Simulation summary

amorphous SiO2 with 4.1 OH per nm², band of the Si-O stretch of O bonded to Mo and Si (mixed with the antisymmetric Mo-O stretch of O bonded to Mo and Si; one mode per cell) at the reacting site after the step O-H* + O-MoOCl3* → (O)2MoOCl2* + HCl (earlier: MoOCl4 binds at O-H and loses Cl as HCl), 1.5 nm² cell by DFT-PBEsol (remark: not checked against measurements; one small patch, and a learned potential made the glass; another conformer than in r2SCAN+rVV10; the product may have lower forms) -> I_IR per cell (E ⊥ surface) 13 km/mol
Ir_i in amorphous GeSe2, q = +1, midgap Fermi level, mean over the most stable site in each supercell by r²SCAN+rVV10 on r²SCAN geometries (remark: not checked against measurements; a learned potential made the glass; the guest binds to a flaw of the glass in some cells) -> solution energy relative to bulk Ir -0.34 eV, E_sol (ref. free Ir atom) -7.92 eV
equilibrium [Hf(C2H3O2)(OH)(H2O)4]²⁺ + H2O ⇌ [Hf(C2H3O2)(OH)2(H2O)4]⁺ + H⁺ in aqueous solution, ligand, in any protonation state: acetate by ωB97M-V/SMD//B3LYP-D4 with no outer waters and a literature proton hydration energy (remark: this method missed its lab check; the method's mean absolute error on like measurements is 4.1 log units) -> pKa (25 °C) 0.3, Δ_rG⦵(25 °C) 1.5 kJ/mol
hydroxylated (-111) facet of m-HfO2 bearing 2.3 terminal and 2.3 bridging OH groups plus 2.3 adsorbed H2O per nm², O atom (in C9H21O3Ti; bonded to C and Ti; one of 2 alike) of the adsorbed product of the step O-H* + Ti(OiPr)4 → O-Ti(OiPr)3* + iPrOH, adsorbed at a surface density of 0.76 × 10¹⁴ per cm² by r²SCAN+rVV10 (remark: the product may have lower forms) -> O–C bond length 1.42 Å, O–Ti bond length 1.80 Å, z − z(top heavy atom of the adsorbate-free surface) 1.5 Å
2H-aluminum nitride, H(i)-B(Al) pair, net spin moment: 1 μB for charge 0, 0 μB for charge -1, metastable defect configuration for charge -1 by HISS + one-dimensional multiphonon theory with HSE06 coupling (remark: one charge is never the lowest (negative U); such values missed their lab check badly, and real capture can be far faster) -> σ_n(T = 300 K) for direct multiphonon capture of an electron at a defect of charge 0 1.9e-14 cm²
bare hexagonal La2O3(0001), C atom (in C5H7O2; bonded to H and 2 C) of reacted acetylacetone (enol) (split into C5H7O2 (on La) and H (on O)), coverage 0.83 per nm² by PBEsol ΔSCF on r²SCAN+rVV10 geometries (remark: not checked against measurements; other products may be lower; a little less sure, as it converged slowly) -> C 1s core-level shift with respect to the C bound to H and 2 C atoms in gaseous Hacac -1.16 eV
F-modified Al(110) (8.9 F nm⁻² added to the bare surface), recoil ejection of AlF from the surface, AlF kicked as a unit along the outward surface normal, shared ligands included, bound by 7 Al-Al and 1 F-Al bonds, Al 4.31 Å below the topmost atom, 0.90 nm² supercell, T = 0 K, one 6.032 eV recoil trajectory by r²SCAN molecular dynamics -> potential energy change at 10.34 fs 1.01 eV, potential energy change at 25.31 fs 2.38 eV, potential energy change at 43.96 fs 3.05 eV, potential energy change at 69.39 fs 3.43 eV, potential energy change at 102.06 fs 3.75 eV, potential energy change at 144.56 fs 3.91 eV
monoclinic InAl7N8 (#8), Au(In), chemically ordered alloy by hybrid DFT (HSE06) -> shortest Au–N bond length, q = +1 2.09 Å, distance of the Au atom from the lattice site, charge +1 0.02 Å, shortest Au–N bond length, q = 0 2.09 Å, distance of the Au atom from the lattice site, charge 0 0.14 Å, shortest Au–N bond length, q = -1 2.16 Å, distance of the Au atom from the lattice site, charge -1 0.15 Å